Computed values

Calculations on a C dopant on a Si site adjacent to a F dopant on an O site in α-quartz silicon(IV) oxide (P3221, No. 154) with hybrid DFT (HSE06) (remark: some electrons of C_Si(-2) may be the host's own; the host may rearrange around C_Si(-2)) yield an E_b for Fermi level at the conduction band minimum (positive if bound) of 0.60 eV. With r²SCAN+U, we obtain for a random mixed crystal of GdNi0.5Fe0.5O3 (Pnma, No. 62) a cell volume per atom of 11.2 A^3/atom.